## Sr$_3$Sc$_2$O$_6$ (space group Cmce, No. 64), (111)-oriented surface
DFT-r2SCAN results
E$_{surf}$: 0.9 J/m2

## FrK$_2$As (space group Fm$\bar{3}$m, No. 225), (331)-oriented surface
DFT-r2SCAN results
remark: perhaps lowered by a distortion
E$_{surf}$: 0.2 J/m2

## Fe$_2$VAl (space group Fm$\bar{3}$m, No. 225), (100)-oriented surface, nonmagnetic calculation
DFT-r2SCAN results
remark: may be polar
E$_{surf}$: 3.9 J/m2

## Nb$_2$O$_3$ (space group R$\bar{3}$, No. 148), (10$\bar{1}$1)-oriented surface
DFT-r2SCAN results
E$_{surf}$: 0.9 J/m2

## SrCdI$_4$ (space group Cmcm, No. 63), (110)-oriented surface
r²SCAN+rVV10 results
E$_{surf}$: 0.1 J/m2

## Ti$_4$O (space group Cmce, No. 64), (010)-oriented surface
DFT-PBEsol results
E$_{surf}$: 2.3 J/m2

## BaHg$_2$(AsO$_4$)$_2$ (space group C2/m, No. 12), (111)-oriented surface
DFT-r2SCAN results
E$_{surf}$: 0.3 J/m2

## Ni$_2$BeSi (space group P2$_1$, No. 4), (210)-oriented surface, nonmagnetic calculation
DFT-r2SCAN results
E$_{surf}$: 2.2 J/m2

## La$_2$Pd$_{17}$ (space group R$\bar{3}$m, No. 166), (12$\bar{3}$2)-oriented surface
DFT-r2SCAN results
E$_{surf}$: 1.5 J/m2

## Ni$_2$FeSbO$_6$ (space group Pna2$_1$, No. 33), (110)-oriented surface
r²SCAN+U results
E$_{surf}$: 1.4 J/m2

## BaSr$_3$Si$_2$ (space group Pmn2$_1$, No. 31), (012)-oriented surface
DFT-r2SCAN results
remark: may be polar
E$_{surf}$: 0.7 J/m2

## Th$_4$AuAs$_3$ (space group Cmcm, No. 63), (111)-oriented surface
r²SCAN+rVV10 results
E$_{surf}$: 1.1 J/m2